Simulation summary

At the harmonic transition-state theory on RPBE//rev-vdW-DF2 level, the dissociation of adsorbed BH3 into adsorbed BH2 and H on Cl-precovered Ir(111) (7.8 Cl atoms per nm²) (1.03 nm² cell) (remark: the search may have missed a lower arrangement of the layer; any barrier to entering the layer is left out; the saddle is mainly another motion than the bond's breaking; further bonds break past the saddle) shows a common logarithm of the reaction probability per surface collision from the gas phase at 300 °C, layer blocking not included of 0.0.

At the harmonic transition-state theory on optB88-vdW//rev-vdW-DF2 level, (CH3)2NNH2* → N(CH3)2* + NH2* on Mo(110) precovered with 10.7 F atoms/nm² (1.12 nm² cell) (remark: the same calculation in rev-vdW-DF2 missed its lab check on clean surfaces' barriers; the layer has a lower arrangement that the search missed; the layer rearranges into a higher form than its reference, and a lower one may exist; any barrier to entering the layer is left out; may be too fast, as any rise to the separated fragments isn't counted) shows a common logarithm of the reaction probability per surface collision from the gas phase at 300 °C, layer blocking not included of 0.0.

According to harmonic transition-state theory on RPBE//rev-vdW-DF2, the dissociation of adsorbed N2H4 into 2 adsorbed NH2 on Ru(0001) with 5.9 preadsorbed CH3 per nm² (1.02 nm² cell) (remark: any barrier to entering the layer is left out) has a common logarithm of the reaction probability per surface collision from the gas phase at 300 °C, layer blocking not included of -4.8.

According to harmonic transition-state theory on optB88-vdW//rev-vdW-DF2, the reaction CH3CH(CH3)OH* → CH3CH(CH3)O* + H* on Rh(111) precovered with 1.9 (Cp) per nm² (1.57 nm² cell) (remark: the same calculation in rev-vdW-DF2 missed its lab check on clean surfaces' barriers; any barrier to entering the layer is left out; may be too fast, as any rise to the separated fragments isn't counted) has a common logarithm of the reaction probability per surface collision from the gas phase at 300 °C, layer blocking not included of -0.9.

At the harmonic transition-state theory on RPBE//rev-vdW-DF2 level, the reaction Sc(Me-amd)Cp2* → Sc(Me-amd)(Cp)* + (Cp)* on Al/Sc-terminated Al3Sc(111) precovered with 3.4 C2H5 per nm² (2.03 nm² cell, Me-amd: N,N'-dimethylacetamidinate) (remark: any barrier to entering the layer is left out; may be too fast, as any rise to the separated fragments isn't counted) shows a common logarithm of the reaction probability per surface collision from the gas phase at 300 °C, layer blocking not included of -34.2.

According to harmonic transition-state theory on RPBE//rev-vdW-DF2, the reaction Ti(CH3)2Cp2* → Ti(CH2)(CH3)Cp2* + H* on Si-terminated C54-TiSi2(111) precovered with 17.6 Ti per nm² (1.82 nm² cell) (remark: the program warned about an electronic state; may be too fast, as any rise to the separated fragments isn't counted) has a log10 γ at 300 °C, γ = reaction probability per gas-surface collision of -0.1.

At the harmonic transition-state theory on RPBE//rev-vdW-DF2 level, the reaction Pt(MeCp)(CH3)3* → Pt(cyclo[C(CH2)CHCHCHCH])(CH3)3* + H* on Pt(111) shows a log10 γ at 300 °C, γ = reaction probability per gas-surface collision of -15.4.

At the harmonic transition-state theory on rev-vdW-DF2 level, the reaction CO* → C* + O* on Al/Co-terminated CoAl(110) precovered with 6.6 CO per nm² (0.91 nm² cell) (remark: this method missed its lab check on clean surfaces' barriers; the layer rearranges into a higher form than its reference, and a lower one may exist; any barrier to entering the layer is left out) shows a common logarithm of the reaction probability per surface collision from the gas phase at 300 °C, layer blocking not included of -4.6.

According to harmonic transition-state theory on optB88-vdW//rev-vdW-DF2, the surface reaction Al(C2H5)3(a) → Al(C2H5)2(a) + C2H5(a) on Al-terminated Al3Ta(110) with Cl preadsorbed at 7.2 atoms nm⁻² (1.4 nm² cell) (remark: the same calculation in rev-vdW-DF2 missed its lab check on clean surfaces' barriers; the barrier may be far too high, as the path may not begin at the reactant's lowest pose; the surface itself rearranges; counts from the reactant's rearranged layer; the top may be too high, as its layer is in a higher form than the reactant's; may include a further rebuilding of the surface; any barrier to entering the layer is left out; may be too fast, as any rise to the separated fragments isn't counted) has a common logarithm of the reaction probability per surface collision from the gas phase at 300 °C, layer blocking not included of -3.7.

At the harmonic transition-state theory on rev-vdW-DF2 level, SiH2I2* → SiH2I* + I* on Cl-precovered, Si-terminated tetragonal MoSi2(112) (8.1 Cl/nm²) (1.24 nm² cell) (remark: this method missed its lab check on clean surfaces' barriers; the layer has a lower arrangement that the search missed; the surface itself rearranges; the layer rearranges into a higher form than its reference, and a lower one may exist; may include a further rebuilding of the surface; the barrier may be too low, as DFT didn't follow the whole path) shows a common logarithm of the reaction probability per surface collision from the gas phase at 300 °C, layer blocking not included of -19.9.

At the harmonic transition-state theory on rev-vdW-DF2 level, the reaction Ru(tmm)(CO)3* → Ru(CO)3* + tmm* on Al-terminated RuAl(100) precovered with 14.9 Al per nm² (1.61 nm² cell, tmm: trimethylenemethane) (remark: this method missed its lab check on clean surfaces' barriers; the barrier may be far too high, as the path may not begin at the reactant's lowest pose; the surface itself rearranges; the layer is metastable; the path may rise further; only an estimate, as no saddle converged; may be too fast, as any rise to the separated fragments isn't counted) shows a log10 γ at 300 °C, γ = reaction probability per gas-surface collision of 0.0.

At the harmonic transition-state theory on RPBE//rev-vdW-DF2 level, the elementary step SiI3OC(CH3)(CHC(CH3)(O))* → SiI3* + acac* on Ni/Si-terminated NiSi(010), axis setting b < a < c (acac: acetylacetonate) (remark: it probably has a faster way to split; may include a sideways shift of the top layer, which this method favours; only an estimate, as no saddle converged) shows a log10 γ at 300 °C, γ = reaction probability per gas-surface collision of -4.6.

According to harmonic transition-state theory on RPBE//rev-vdW-DF2, SiH3Cl* → SiH3* + Cl* on Br-precovered, Si-terminated tetragonal WSi2(112) (6.4 Br/nm²) (1.24 nm² cell) (remark: the layer has a lower arrangement that the search missed; the surface itself rearranges; the layer rearranges into a higher form than its reference, and a lower one may exist) has a common logarithm of the reaction probability per surface collision from the gas phase at 300 °C, layer blocking not included of -29.8.

At the harmonic transition-state theory on optB88-vdW//rev-vdW-DF2 level, SiH3N(CH3)2* → SiH2N(CH3)2* + H* on Co/Si-terminated CoSi(100) with 1.9 (Cp) per nm² already adsorbed (1.56 nm² cell) (remark: the same calculation in rev-vdW-DF2 missed its lab check on clean surfaces' barriers; may be too fast, as any rise to the separated fragments isn't counted) shows a common logarithm of the reaction probability per surface collision from the gas phase at 300 °C, layer blocking not included of 0.0.